Within DFT-r2SCAN, Pt at the fcc Rh Σ5 (210)[001] symmetric tilt GB (substituted for the most compressed Rh atom, one solute atom per 0.81 nm² of grain boundary) (remark: this method missed its lab check) is found to have a ΔE_seg (bulk Rh substitutional reference, negative = exothermic segregation) of 0.00 eV.